Computed values

RhZn2Ga (P4/mmm), neutral Ga vacancy, 32-atom cell / HSE06 hybrid DFT / density of states within about 0.4 eV of the Fermi level: 0.332 states/eV per atom
HfPt$_2$S$_3$Se$_3$, S-site N (site 2 of 3) in a sheet, sublattice concentration 1/9 / DFT-LDA (remark: doubtful) / work function: 5.6 eV
Pd$_2$AuAgSn$_4$ (P2/m, no. 10), neutral Au on the Sn site (next to 1 Ag, 2 Au and 3 Pd), 32-atom supercell, referenced to the pure elements / r2SCAN meta-GGA / formation energy: 0.8 eV
permingeatite (Cu$_3$SbSe$_4$), Cu-site Si (site 2 of 2), sublattice concentration 1/24 / r²SCAN+D4+SOC (remark: doubtful: it includes the strain energy of another functional's geometry) / substitution energy: 0.6 eV
Na2CdSnS4 (I-4), Sr substituting for Na (site 2 of 2), 1 in 8 / r2SCAN meta-GGA / lattice constant a: 6.672 Å / mean distance from the doped site to its 4 nearest neighbours: 2.941 Å / change in volume per atom: -0.876 %
MgCdZn2Te4 (I-4), neutral Mg vacancy, 40-atom cell / DFT (PBEsol) / calculated widest gap near the Fermi level: 1.277 eV / calculated gap between filled and empty levels: 0.000 eV
scheelite-type BaWO4 (I41/a) / r2SCAN meta-GGA / lattice constant a: 5.644 Å / lattice constant c: 12.68 Å [observed: a = 5.614, c = 12.715 Å (tetragonal)]
Rb$_2$CrCl$_4$ (rubidium tetrachlorochromate(II)) (I4/mmm, no. 139), (100) face, d$_{slab}$ = 5.0 Å / DFT (PBEsol) / largest spin moment on one atom: 3.467 μB
TaNb$_3$V$_2$C$_3$ (P3m1, no. 156), neutral vanadium monovacancy (site 1 of 2), 36-atom supercell, referenced to the pure elements / MACE-MPA-0 (machine-learned potential) / formation energy: 3.8 eV
Hf$_2$B$_3$ (Cmcm, no. 63) / DFT (PBEsol) / elastic Debye temperature: 621.7 K
AgAlS2 (R-3m), (11-20) surface, 12.3 Å film / r²SCAN+D3(BJ) / surface energy: 0.7 J/m²
Cs2Pt2NiSe4 (Fmmm), (110) surface, 5.7 Å film / PET-OMat-S (machine-learned potential) / surface energy: 0.6 J/m²